DFT results

| formula | symmetry | case | method | result |
|---|---|---|---|---|
| rhombohedral ordered AgCl0.5I0.5 | #166 | - | GFN1-xTB (tight binding) | hole mass (harmonic mean over directions) 0.507 m_e; shear modulus (Hill average) 12.31 GPa; Young's modulus (Hill average) 34.38 GPa; elastic constant C11 80.05 GPa; elastic constant C12 50.97 GPa |
| cubic boron nitride (BN) | #216 | at 3 GPa | GFN1-xTB (tight binding) | hole mass (harmonic mean over directions) 0.742 m_e |